DFT results

Task: estimate the r2SCAN result for Y2ZrN3 in #164.
Answer: density of states within about 0.2 eV of the Fermi level 0.182 states/eV per atom

Task: estimate the HSE06 result for CrSn12 in #204.
Answer: theoretical band gap 0.00 eV

Q: What does PBEsol give for ZrMnO4 in P21/c (remark: doubtful)?
A: The mean electron effective mass is 0.64 electron masses.

Q: What does PBEsol give for CsRbP2O5 in #1?
A: The volume is 20.6 Å³ per atom.

Task: estimate the rev-vdW-DF2 result for cubic copper(II) hexafluorozirconate.
Answer: formation energy -2.95 eV per atom

Task: estimate the PBEsol result for ZnGa3 in P4/mmm (+1.5% uniaxial strain along [110], other dimensions held) (remark: doubtful).
Answer: energy relative to the unstrained cell 0.756 meV/atom

Task: estimate the PBEsol result for LuPt2Ni in #123.
Answer: lattice constant a 3.951 Å, lattice constant c 3.946 Å, density 16.82 g/cm³ and mean distance to the nearest neighbour 2.792 Å

Q: What does EAM (force field) give for Co3AgCu3 in #44?
A: The lowest optical phonon at the zone centre (negative if imaginary) is 65.19 cm⁻¹.